According to PET-OMat-S (machine-learned potential), RuFeBi2O6 (space group #146) (remark: doubtful: the cell and its end members may not have kept one structure) has an energy of mixing from BiRuO3 and BiFeO3 in the R3c structure of -9.144 meV/atom.